Calculated properties

Sr2In2Si2PN5 [P1] was studied in vdW-DF2 (remark: doubtful: it includes the strain energy of another functional's geometry), where its E_form equals -0.71 eV per atom.
Within r²SCAN+SOC, AgPt2LaSi2 [P-3m1] is found to have an E_form of -0.79 eV per atom.
Within DFT-PBEsol, Sn2ZnHgP4 [I-4] is found to have an E_form of -0.09 eV per atom.
Within SevenNet-0 (machine-learned potential), CaHgF4 [P4/mmm] is found to have an E_form of -2.63 eV per atom.
Ga2Mg6N [Fm-3m] was studied in WC, where its E_form equals -0.29 eV per atom.
Within hybrid DFT (HSE06), Al2AuPt2Ru [P-4m2] is found to have an E_form of -0.27 eV per atom.
Within DFT-PBEsol, In2MgBa [Fm-3m] is found to have an E_form of -0.31 eV per atom.
Ga5ZnSc [P4/mmm] was studied in BEEF-vdW, where its E_form equals -0.19 eV per atom.
Within PET-OMat-S (machine-learned potential), RhPt5 [P4/mmm] is found to have an E_form of -0.01 eV per atom.
NiNbTi [Fmmm] was studied in DFT-PBEsol, where its E_form equals -0.26 eV per atom.
Y2CuZnAs2O2 [P-4m2] was studied in DFT (LDA), where its E_form equals -1.97 eV per atom.
Within DFT (r2SCAN), Zr2AsP [R3m] is found to have an E_form of -1.46 eV per atom.